## Sc-Ni-Zn compound ScNiZn in Pnma
r²SCAN results
mean energy of a set of vacancies: 1.30 eV

## AgGePS in Pca21
r2SCAN+rVV10 results
shear modulus: 24 GPa
Young's modulus: 65 GPa

## Sm8Pd7TlSb16 (samarium palladium thallium antimonide) in I-4m2
r²SCAN results
energy of formation: -0.86 eV/atom

## Cu4Te3Se in Pmn21
r²SCAN results
shear modulus: 10 GPa
Young's modulus: 30 GPa

## Zn4TeSe3 in R3m, (11-20) surface
r2SCAN+rVV10 results
semilocal electron affinity: 4.19 eV
semilocal ionisation energy: 5.19 eV

## (11-24) CdPdAs4O12 surface in P-31m
r²SCAN results
surface energy: 1.04 J/m2

## Ag2ZnIn2S5 in Cm
DD-r2SCANH with spin-orbit coupling results
calculated band gap: 1.53 eV

## Zr3As (zirconium arsenide) in P42/n, (231) surface plane
r2SCAN+rVV10 results
work function: 3.74 eV

## CaY2Te4 (calcium yttrium telluride) in P2/m
HSE results
calculated least direct gap: 1.28 eV
calculated band gap with spin-orbit coupling: 0.97 eV
density: 4.97 g/cm³
energy above competing phases: 10 meV/atom

## ThOTe in P4/nmm
r²SCAN results
energy of formation: -2.90 eV/atom

## Ca-Pt-Ga compound Ca2Pt2Ga in C2/c, (111) surface plane
DFT-LDA results
work function: 2.91 eV

## La8NbV7O32 in P1
HSE results
calculated band gap: 5.25 eV